First-principles data

Task: estimate the HSE06 result for free-standing h-BN monolayer with an S adatom.
Answer: stable charge state at midgap Fermi level 0.00 e, upper limit of the stable charge-state range 0.00 e and lowest thermodynamically stable charge state -1 e

Task: estimate the ωB97M-V//r2SCAN+rVV10 result for the reaction Sn(CH3)3* + F* + Al(CH3)3(g) → Sn(CH3)4* + AlF(CH3)2(g) at a top Sn atom (originally bonded to 6 F) on SnF₄(001) surface (1.65 nm² supercell) (remark: not checked against measurements; a state is an ion pair, not a neutral adsorbed molecule; a state may be metastable).
Answer: ΔE_uptake of the ligand -0.85 eV

Task: estimate the r2SCAN result for an In atom (bonded to 6 O; to 5 O without the defect; 2.75 Å from the defect) at interstitial H (charge -1; as a hydroxyl; nearest metals Zn at 2.4 Å, Zn at 2.5 Å, Zn at 2.5 Å, Ga at 2.7 Å and In at 2.8 Å) in amorphous phase of In-Ga-Zn-O with 5:1:6 cation stoichiometry (remark: such values missed their lab check, which had only other elements; a learned potential made the glass; it may ionize in a larger cell; metals trap two of the electrons, and in HSE06 such forms are almost never as stable as charge +1; includes a lasting rearrangement of the glass).
Answer: ¹¹⁵In quadrupolar coupling constant C_Q -149 MHz and asymmetry η_Q of the quadrupole coupling tensor 0.10

Task: estimate the optB86b-vdW on r2SCAN geometries result for Li_Co in CoSi₂ [#225] (remark: not checked against measurements).
Answer: heat of solution of lithium (references: bulk Li and bulk Co) 2.32 eV

Task: estimate the r2SCAN+rVV10//rev-vdW-DF2 result for the reaction tmeda* → CH3N(CH3)CH2CHN(CH3)CH3* + H* on Si-terminated NiSi2(111) (tmeda: tetramethylethylenediamine) (remark: not checked against measurements).
Answer: reaction energy with each species adsorbed separately 0.13 eV

Task: estimate the r2SCAN result for a Zn atom (bonded to 4 O; 3.53 Å from the defect) at interstitial H (charge -1; as a hydroxyl; nearest metals Zn at 2.3 Å, Zn at 2.4 Å, Ga at 2.5 Å, Zn at 2.5 Å and Zn at 2.6 Å) in amorphous gallium zinc oxide with an atomic Ga:Zn ratio of 1:5 (remark: such values missed their lab check; a learned potential made the glass; it may ionize in a larger cell; metals trap two of the electrons, and in HSE06 such forms are almost never as stable as charge +1; includes a lasting rearrangement of the glass).
Answer: C_Q(⁶⁷Zn) -16.0 MHz and asymmetry η_Q of the quadrupole coupling tensor 0.70

Task: estimate the PBEsol result for antipolar orthorhombic (Pbca) HfO2 with Y on 6.25% of the cation sites and F on 3.12% of the anion sites (stress-free, one quasi-random Hf30Y2O62F2 cell) (remark: not checked against measurements).
Answer: smallest of the three pseudocubic lattice parameters 5.010 angstrom, second-longest pseudocubic lattice parameter 5.071 angstrom and pseudocubic long-axis length 5.234 angstrom

Q: What does LAK on r2SCAN geometries give for an O atom (bonded to 3 Ga; 3.76 Å from the defect) at interstitial H (charge -1; as a hydroxyl; nearest metals Ga at 2.4 Å, Ga at 2.7 Å, In at 2.7 Å, Ga at 2.9 Å and Ga at 3.6 Å) in amorphous indium gallium oxide with an atomic In:Ga ratio of 1:5 (remark: such values missed their lab check; a learned potential made the glass; metals trap two of the electrons, and in HSE06 such forms are almost never as stable as charge +1; includes a lasting rearrangement of the glass)?
A: The ¹⁷O quadrupolar coupling constant C_Q is 4.61 MHz.